Computed values

rVV10 gives a neutral missing Mo atom (site 2 of 2) in VMo2NbS8 (Cm, monoclinic) (24-atom supercell, referenced to the pure elements) (remark: doubtful: the cell, or its vacuum, may be too small for this result) an E_form of 4.48 eV.